We ran r2SCAN on an O atom (bonded to 1 In, 1 Ga and 1 Zn; 2.83 Å from the defect) at an O vacancy holding one H (charge +1; as H on metal; the missing O was bonded to 2 Ga and 1 Zn; nearest metals Zn at 2.2 Å, Ga at 2.2 Å, Ga at 2.4 Å, Zn at 2.8 Å and Ga at 3.2 Å) in amorphous InGaZnO4 (remark: not checked against measurements; a learned potential made the glass; without the cell's charged background, about 0.2 eV higher per unit of positive charge; with the core hole its sign may differ) and found that its initial-state O 1s binding-energy shift (relative to its element's mean in the defect-free film) is -0.16 eV and its initial-state O 1s binding-energy shift (relative to the same atom without the defect) is 0.02 eV.